## amorphous InGaZnO4 quenched at 270 K/ps, O atom (bonded to 1 Ga and 2 Zn at 1.79 to 1.96 Å), undefected host, quenched structure no. 7
LAK on r2SCAN geometries results
remark: such values missed their lab check; a learned potential made the glass
¹⁷O quadrupolar coupling constant C_Q: 5.17 MHz